DFT results

At the a mean-field microkinetic model on r²SCAN+rVV10//rev-vdW-DF2 (worse than guessing on published processes) level, thermal ALD of Ni2Si on Ni-terminated δ-Ni2Si(100) (axes b < a < c) from Ni(iPr-dad)2, then SiH3N(CH3)2 (doses: 10 Pa for 2 s then 100 Pa for 10 s, with 5 s purges, iPr-dad: 1,4-diisopropyl-1,4-diazabutadiene) (remark: this model missed its lab check; growth from the precursor alone may be false; the model has no sink for the precursor's carbon, so any that stays limits growth; saturation is unsure, as dense layers rebuild the surface; self-limited growth, off the film's composition, with solid C favoured; growth that counts as self-limited may still rise with the dose) shows a net Ni gain per ALD cycle at a substrate temperature of 400 °C of 1.9 atoms/nm² and a net Si gain per ALD cycle at a substrate temperature of 400 °C of 3.7 atoms/nm².

At the a mean-field microkinetic model on rev-vdW-DF2 (worse than guessing on published processes) level, NiSi thermal ALD (Ni(TMEDA)Cl2 → SiH2I2) on Ni/Si-terminated NiSi(111) (doses: 10 Pa for 2 s then 100 Pa for 10 s, with 5 s purges, tmeda: tetramethylethylenediamine) (remark: this model missed its lab check; growth from the precursor alone may be false; the model has no sink for the precursor's carbon, so any that stays limits growth; some by-products' volatility is assumed; by-products leave only because the model's crowding weakens their binding; self-limited growth) shows a net Ni gain per ALD cycle at a substrate temperature of 100 °C of 5.3 atoms/nm² and a net Si gain per ALD cycle at a substrate temperature of 100 °C of 5.2 atoms/nm².

According to a mean-field microkinetic model on optB88-vdW//rev-vdW-DF2 (worse than guessing on published processes), the thermal ALD process for NiSi2 with Ni(CO)4 as the first precursor and SiH2Cl2 as the second reactant on Si-terminated NiSi2(111) (doses: 10 Pa for 2 s then 100 Pa for 10 s, with 5 s purges) (remark: this model missed its lab check; growth from the precursor alone may be false; the model has no sink for the precursor's carbon, so any that stays limits growth; saturation is unsure, as dense layers rebuild the surface; no growth of NiSi2, with solid SiO2 favoured; that may be false, as this functional puts deposition too far uphill; not yet steady) has a net Ni gain per ALD cycle at a substrate temperature of 100 °C of 0.00 atoms/nm² and a net Si gain per ALD cycle at a substrate temperature of 100 °C of 0.0091 atoms/nm².